Calculated properties

When MgCo₂Pb (P4/mmm) is calculated with DFT (r2SCAN), the elastic Debye temperature is 345.9 K.
When Ge₂H₁₂B₂N₂ (P2₁/c) (at 4 GPa) is calculated with r2SCAN+rVV10, the lattice constant a is 4.169 Å, the lattice constant b is 6.975 Å, the lattice constant c is 10.57 Å, the density is 2.446 g/cm³, the mean distance to the nearest neighbour is 1.250 Å and the shortest distance from B to its first shell of neighbours is 1.209 Å.
When Mn₂RuInN (P4/mmm) is calculated with SCAN, the density of states within about 0.2 eV of the Fermi level is 0.719 states/eV per atom, the spin polarisation near the Fermi level is -14.85 % and the largest spin moment on one atom is 3.469 μB.
We ran DFT-PBEsol on Ag₅In₂ (Cccm) and found that its formation energy is -0.04 eV per atom.